Simulation summary

Compound & Space group & Method & Result \\
\hline
TiCuSn & P63/mmc & r2SCAN & shortest Cu–Sn distance 2.54 Å; shortest Ti–Cu distance 2.94 Å \\
AgAu$_{4}$In & Cmmm, No. 65 & r2SCAN & shortest Ag–Au distance 2.88 Å; shortest Au–In distance 2.88 Å \\
CsRb$_{2}$CrO$_{4}$ & I$\bar{4}$2m, No. 121 & r2SCAN+U & shortest Cr–O distance 1.71 Å; shortest Rb–O distance 2.73 Å; shortest Cs–O distance 3.24 Å \\
LiCa3Si2N5 & C2/c & r2SCAN & shortest Si–N distance 1.71 Å; shortest Li–N distance 2.00 Å; shortest Ca–N distance 2.34 Å \\
TiNiCuGa & F$\bar{4}$3m, No. 216 & r2SCAN & shortest Ni–Ga distance 2.55 Å; shortest Ti–Cu distance 2.55 Å; shortest Ti–Ni distance 2.55 Å \\
CrRh$_{8}$Pt$_{2}$ & C2/m, No. 12 & r2SCAN & distance between nearest rhodium atoms 2.62 Å; shortest Cr–Rh distance 2.66 Å; shortest Rh–Pt distance 2.70 Å \\
Li$_{2}$BaP$_{4}$ & Fddd, No. 70 & r2SCAN & distance between nearest phosphorus atoms 2.21 Å; shortest Li–P distance 2.60 Å; shortest Ba–P distance 3.30 Å \\
SrMnNiP$_{2}$ & I$\bar{4}$m2, No. 119 & r2SCAN & shortest Mn–P distance 2.30 Å; shortest Ni–P distance 2.30 Å; shortest Sr–P distance 3.25 Å \\
Ca$_{2}$PdSn$_{8}$ & P4/mmm, No. 123 & r2SCAN & shortest Pd–Sn distance 2.84 Å; distance between nearest tin atoms 3.10 Å; shortest Ca–Sn distance 3.34 Å \\
Co(C$_{10}$H$_{8}$N$_{2}$)(C$_{2}$O$_{4}$) & C2, No. 5 & r2SCAN+rVV10 & shortest H–C distance 1.08 Å; shortest C–O distance 1.26 Å; shortest N–C distance 1.34 Å; distance between nearest carbon atoms 1.38 Å; shortest Co–O distance 2.07 Å \\
Ga$_{6}$(BO$_{3}$)$_{5}$F$_{3}$ & P6$_{3}$/m, No. 176 & r2SCAN & shortest B–O distance 1.37 Å; shortest Ga–F distance 1.91 Å \\
Ce$_{2}$NpPuP$_{4}$ & P2/m, No. 10 & r2SCAN & shortest Np–P distance 2.89 Å; shortest Pu–P distance 2.90 Å; shortest Ce–P distance 2.94 Å \\
CeMnO$_{4}$ & I$\bar{4}$m2, No. 119 & r2SCAN+U & shortest Mn–O distance 1.86 Å; shortest Ce–O distance 2.15 Å \\
SrAuZnSi$_{2}$ & I$\bar{4}$m2, No. 119 & r2SCAN & distance between nearest silicon atoms 2.38 Å; shortest Au–Si distance 2.57 Å; shortest Zn–Si distance 2.57 Å; shortest Sr–Si distance 3.27 Å \\
Y$_{3}$Zn & P4/mmm, No. 123 & r2SCAN & shortest Y–Zn distance 3.08 Å; distance between nearest yttrium atoms 3.50 Å \\
Ba$_{2}$RhTaO$_{6}$ & Fm$\bar{3}$m, No. 225 & r2SCAN & shortest Ta–O distance 1.99 Å; shortest Rh–O distance 2.06 Å; shortest Ba–O distance 2.86 Å \\